rev-vdW-DF2 on r2SCAN+rVV10 geometries run on one Ti atom on free-standing pristine monolayer 1H-MoSe2 (remark: the same calculation in r2SCAN+rVV10 missed its lab check; the saddle is unconfirmed; the highest hop lies on one face, not in the crossing) finished: transition-state energy for penetration relative to the free atom = -1.86 eV
r2SCAN+rVV10 run on one N atom on isolated graphene with one C6 ring removed and the dangling bonds of its 6 rim carbons each saturated by one H (remark: not checked against measurements; roughly relaxed, and needn't be a minimum or a saddle) finished: ΔE vs free atom at the neck of the widest channel = 0.73 eV
HSE06+rVV10 on r2SCAN+rVV10 geometries run on one Y atom on free-standing monolayer 1T-PtSe2 with two Se vacancies, one in each face and as close as they can be (remark: the same calculation in r2SCAN+rVV10 missed its lab check) finished: transition-state energy for penetration relative to the free atom = -7.02 eV, energy difference between the penetration transition state and an adatom on the pristine sheet, positive if the transition state is higher = -2.26 eV
rev-vdW-DF2 on r2SCAN+rVV10 geometries run on one Br atom on free-standing monolayer 1H-WS₂ lacking two S atoms, one from each face and as near each other as possible (remark: r2SCAN+rVV10 missed the one such barrier measured; bonds of the sheet break open; new bonds form within the sheet; an electronic state is unsure; partly strain, at r2SCAN+rVV10's lattice constant) finished: transition-state energy for permeation relative to the free atom = 2.11 eV, energy relative to ½ Br₂ at the transition state for passing through = 3.34 eV, transmission transition-state energy referenced to the adsorbed atom on the undefected layer = 2.91 eV
HSE06-D3(BJ) on r2SCAN+rVV10 geometries run on one Cl atom on suspended monolayer hexagonal BN with a single B vacancy, its 3 rim atoms substituted with O (remark: r2SCAN+rVV10 missed the one such barrier measured; bonds of the sheet break open; partly strain, at r2SCAN+rVV10's lattice constant) finished: transition-state energy for permeation relative to the free atom = 2.91 eV, energy relative to ½ Cl₂ at the transition state for passing through = 4.22 eV, transmission transition-state energy referenced to the adsorbed atom on the undefected layer = 3.40 eV
HSE06-D3(BJ) on r2SCAN+rVV10 geometries run on one C atom on free-standing monolayer 1H-WS₂ lacking two S atoms, one from each face and as near each other as possible (remark: r2SCAN+rVV10 missed the one such barrier measured; bonds of the sheet break open; partly strain, at r2SCAN+rVV10's lattice constant) finished: transition-state energy for permeation relative to the free atom = -7.83 eV, transmission transition-state energy referenced to the adsorbed atom on the undefected layer = -6.11 eV
rev-vdW-DF2 on r2SCAN+rVV10 geometries run on one Nb atom on free-standing monolayer 1T-PtSe2 with two Se vacancies, one in each face and as close as they can be (remark: the same calculation in r2SCAN+rVV10 missed its lab check; may not be converged) finished: transition-state energy for penetration relative to the free atom = -6.26 eV